DFT results

compound	symmetry	method	cell volume per atom [Å3/atom]
La6Zr3O2	No. 139	PBEsol	26.8